Computed values

We ran MACE-MPA-0 (machine-learned potential) on La4Al3GaO12 in P-1 (remark: doubtful: the cell is unstable against strain in DFT) and found that its Voigt–Reuss–Hill shear modulus is 101.0 GPa, its modulus of elasticity (Hill average) is 256.4 GPa, its Poisson's ratio (Voigt–Reuss–Hill average) is 0.270, its longitudinal wave velocity of the polycrystalline aggregate is 7.000 km s⁻¹, its transverse wave speed cT in a polycrystalline solid is 3.932 km s⁻¹ and its Debye temperature (elastic) is 578.5 K.
When Ti2WAl in P4/mmm is calculated with PET-MAD-S 1.6 (machine-learned potential), the Voigt–Reuss–Hill shear modulus is 59.48 GPa, the modulus of elasticity (Hill average) is 156.3 GPa, the elastic modulus C11 is 200.8 GPa, the elastic modulus C12 is 118.4 GPa, the elastic modulus C13 is 106.4 GPa and the elastic modulus C33 is 197.6 GPa.
We ran MACE-MPA-0 (machine-learned potential) on Au₄In₃Sb₃ in #156 and found that its Voigt–Reuss–Hill shear modulus is 8.83 GPa, its modulus of elasticity (Hill average) is 25.35 GPa, its elastic modulus C11 is 77.73 GPa, its elastic modulus C12 is 59.33 GPa, its elastic modulus C13 is 59.22 GPa and its elastic modulus C33 is 79.88 GPa.
When HfTaV₂Ge₂ in #63 is calculated with MACE-MPA-0 (machine-learned potential), the Voigt–Reuss–Hill shear modulus is 71.60 GPa, the modulus of elasticity (Hill average) is 188.6 GPa, the maximum phonon frequency at Γ (simulation cell) is 292.5 cm-1, the Poisson's ratio (Voigt–Reuss–Hill average) is 0.317, the longitudinal wave velocity of the polycrystalline aggregate is 5.040 km s⁻¹ and the transverse wave speed cT in a polycrystalline solid is 2.608 km s⁻¹.
When Ga₄Al₂PBi₅ in #146 is calculated with PET-OMat-S (machine-learned potential), the Voigt–Reuss–Hill shear modulus is 21.87 GPa, the modulus of elasticity (Hill average) is 55.29 GPa, the elastic modulus C11 is 71.05 GPa, the elastic modulus C12 is 27.48 GPa, the elastic modulus C13 is 18.23 GPa and the elastic modulus C33 is 81.54 GPa.
When Sr₂Ga₂TaNbO₁₀ in #2 is calculated with SevenNet-0 (machine-learned potential), the Voigt–Reuss–Hill shear modulus is 49.51 GPa, the modulus of elasticity (Hill average) is 128.0 GPa, the maximum phonon frequency at Γ (simulation cell) is 838.6 cm-1, the ΔH_mix relative to SrGaTaO₅ (C2/c) and SrGaNbO₅ (C2/c) is 0.184 meV/atom, the Poisson's ratio (Voigt–Reuss–Hill average) is 0.293 and the longitudinal wave velocity of the polycrystalline aggregate is 5.552 km s⁻¹.
We ran MACE-MPA-0 (machine-learned potential) on TiVNi₂Ge₄ in #139 and found that its Voigt–Reuss–Hill shear modulus is 33.92 GPa, its modulus of elasticity (Hill average) is 94.73 GPa, its elastic modulus C11 is 254.7 GPa, its elastic modulus C12 is 90.32 GPa, its elastic modulus C13 is 122.1 GPa and its elastic modulus C33 is 195.4 GPa.
When Cr3Au5 in Cmmm is calculated with SevenNet-l3i5 (machine-learned potential) (remark: not the ground state; doubtful: it relaxed to a cell whose proportions differ from the given one's by over 8%), the Voigt–Reuss–Hill shear modulus is 28.42 GPa, the modulus of elasticity (Hill average) is 79.38 GPa and the Poisson's ratio (Voigt–Reuss–Hill average) is 0.397.
When FePt₂Ni in #119 is calculated with EAM (force field), the Voigt–Reuss–Hill shear modulus is 53.08 GPa, the modulus of elasticity (Hill average) is 147.2 GPa, the elastic modulus C11 is 262.7 GPa, the elastic modulus C12 is 196.6 GPa, the elastic modulus C13 is 199.5 GPa and the elastic modulus C33 is 237.2 GPa.
When Sr₃YAu₄Al₄ in #6 is calculated with MACE-MPA-0 (machine-learned potential), the Voigt–Reuss–Hill shear modulus is 22.33 GPa, the modulus of elasticity (Hill average) is 58.78 GPa, the maximum phonon frequency at Γ (simulation cell) is 233.2 cm-1, the ΔH_mix relative to SrAuAl (Pnma) and YAuAl (Pnma) is 21.90 meV/atom, the Poisson's ratio (Voigt–Reuss–Hill average) is 0.316 and the longitudinal wave velocity of the polycrystalline aggregate is 3.353 km s⁻¹.
When Mg2C3 in Pnnm is calculated with PBEsol, the Voigt–Reuss–Hill shear modulus is 44.96 GPa, the modulus of elasticity (Hill average) is 116.2 GPa, the Poisson's ratio (Voigt–Reuss–Hill average) is 0.292, the longitudinal wave velocity of the polycrystalline aggregate is 8.251 km s⁻¹, the transverse wave speed cT in a polycrystalline solid is 4.470 km s⁻¹ and the Debye temperature (elastic) is 640.0 K.
We ran rVV10 on GaSI in #31 and found that its Voigt–Reuss–Hill shear modulus is 12.42 GPa, its modulus of elasticity (Hill average) is 31.22 GPa and its Poisson's ratio (Voigt–Reuss–Hill average) is 0.257.
When Y₂PdGa₂ in #12 is calculated with PET-OMat-S (machine-learned potential), the Voigt–Reuss–Hill shear modulus is 29.67 GPa, the modulus of elasticity (Hill average) is 79.03 GPa, the Poisson's ratio (Voigt–Reuss–Hill average) is 0.332, the longitudinal wave velocity of the polycrystalline aggregate is 4.266 km s⁻¹, the transverse wave speed cT in a polycrystalline solid is 2.141 km s⁻¹ and the Debye temperature (elastic) is 256.2 K.
We ran SOGGA on K₂CuSb in #63 and found that its Voigt–Reuss–Hill shear modulus is 9.10 GPa, its modulus of elasticity (Hill average) is 23.69 GPa, its Poisson's ratio (Voigt–Reuss–Hill average) is 0.302, its longitudinal wave velocity of the polycrystalline aggregate is 3.026 km s⁻¹, its transverse wave speed cT in a polycrystalline solid is 1.611 km s⁻¹ and its Debye temperature (elastic) is 170.2 K.
When HfPtZn in #189 is calculated with SevenNet-0 (machine-learned potential), the Voigt–Reuss–Hill shear modulus is 16.38 GPa, the modulus of elasticity (Hill average) is 47.43 GPa, the elastic modulus C11 is 195.8 GPa, the elastic modulus C12 is 171.5 GPa, the elastic modulus C13 is 143.4 GPa and the elastic modulus C33 is 142.3 GPa.
When Ti3GaO in Cmcm is calculated with MACE-MPA-0 (machine-learned potential), the Voigt–Reuss–Hill shear modulus is 73.40 GPa, the modulus of elasticity (Hill average) is 191.7 GPa, the Poisson's ratio (Voigt–Reuss–Hill average) is 0.306, the longitudinal wave velocity of the polycrystalline aggregate is 6.838 km s⁻¹, the transverse wave speed cT in a polycrystalline solid is 3.617 km s⁻¹ and the Debye temperature (elastic) is 504.6 K.
We ran PET-OMat-S (machine-learned potential) on ZrTi₄Ir in #12 and found that its Voigt–Reuss–Hill shear modulus is 52.88 GPa, its modulus of elasticity (Hill average) is 138.7 GPa, its Poisson's ratio (Voigt–Reuss–Hill average) is 0.311, its longitudinal wave velocity of the polycrystalline aggregate is 5.048 km s⁻¹, its transverse wave speed cT in a polycrystalline solid is 2.643 km s⁻¹ and its Debye temperature (elastic) is 339.9 K.
We ran MEAM (force field) on Fe₁₄CoNi in #139 and found that its Voigt–Reuss–Hill shear modulus is 80.15 GPa, its modulus of elasticity (Hill average) is 209.3 GPa, its maximum phonon frequency at Γ (simulation cell) is 287.5 cm-1 and its Poisson's ratio (Voigt–Reuss–Hill average) is 0.306.
When Sc₂Al₃Ge₂ in #12 is calculated with MACE-MPA-0 (machine-learned potential), the Voigt–Reuss–Hill shear modulus is 48.55 GPa, the modulus of elasticity (Hill average) is 123.0 GPa, the Poisson's ratio (Voigt–Reuss–Hill average) is 0.266, the longitudinal wave velocity of the polycrystalline aggregate is 6.033 km s⁻¹, the transverse wave speed cT in a polycrystalline solid is 3.405 km s⁻¹ and the Debye temperature (elastic) is 431.0 K.
We ran SevenNet-l3i5 (machine-learned potential) on ScPd₇Ge₂ in #139 and found that its Voigt–Reuss–Hill shear modulus is 36.46 GPa, its modulus of elasticity (Hill average) is 100.1 GPa, its elastic modulus C11 is 170.8 GPa, its elastic modulus C12 is 110.0 GPa, its elastic modulus C13 is 112.5 GPa and its elastic modulus C33 is 164.1 GPa.
When Cd₂Hg₂SeTe₂S in #8 is calculated with Stillinger-Weber (force field), the Voigt–Reuss–Hill shear modulus is 20.38 GPa, the modulus of elasticity (Hill average) is 53.52 GPa, the maximum phonon frequency at Γ (simulation cell) is 344.2 cm-1, the ΔH_mix relative to Cd₂Hg₂SeTe₃ (P3m1) and Cd₂Hg₂SeS₃ (P3m1) is 9.895 meV/atom, the Poisson's ratio (Voigt–Reuss–Hill average) is 0.313 and the longitudinal wave velocity of the polycrystalline aggregate is 3.299 km s⁻¹.
We ran MACE-MPA-0 (machine-learned potential) on In₆PSb₅ in #12 and found that its Voigt–Reuss–Hill shear modulus is 18.63 GPa, its modulus of elasticity (Hill average) is 49.32 GPa, its Poisson's ratio (Voigt–Reuss–Hill average) is 0.324, its longitudinal wave velocity of the polycrystalline aggregate is 3.264 km s⁻¹, its transverse wave speed cT in a polycrystalline solid is 1.665 km s⁻¹ and its Debye temperature (elastic) is 184.3 K.
We ran PBEsol on YGe₂TaO₈ in #119 and found that its Voigt–Reuss–Hill shear modulus is 84.40 GPa, its modulus of elasticity (Hill average) is 221.9 GPa, its elastic modulus C11 is 356.5 GPa and its elastic modulus C12 is 68.82 GPa.
When ZrNbSb in Pnma is calculated with MACE-MPA-0 (machine-learned potential), the Voigt–Reuss–Hill shear modulus is 57.47 GPa, the modulus of elasticity (Hill average) is 153.4 GPa, the Poisson's ratio (Voigt–Reuss–Hill average) is 0.335, the longitudinal wave velocity of the polycrystalline aggregate is 5.342 km s⁻¹, the transverse wave speed cT in a polycrystalline solid is 2.660 km s⁻¹ and the Debye temperature (elastic) is 322.9 K.